Calculated properties

crystal & symmetry & functional & net magnetization [μB per atom] \\
\hline
Bi2Se3 & Fddd & r2SCAN+rVV10 & 0.0 \\